First-principles data

clean Si(100)-p(2×2) with buckled dimers, surface Si atom (bonded to 3 Si, and to Si of the adsorbate; 0.3 Å below the adsorbate-free surface's top heavy atom) beside reacted SiH3(NMe2) (split into SiH3 (on Si) and C2H6N (on Si)), adsorbed at an areal density of 0.85/nm² by HSE06 ΔSCF on r2SCAN+rVV10 geometries (remark: its lab check passed, but had no case like this; other products may be lower) -> binding energy Eb of the silicon 2p3/2 level with respect to the vacuum level of the surface without adsorbates (calibrated to one measured line) 104.19 eV, ΔEB(Si 2p3/2) relative to the substrate line -0.10 eV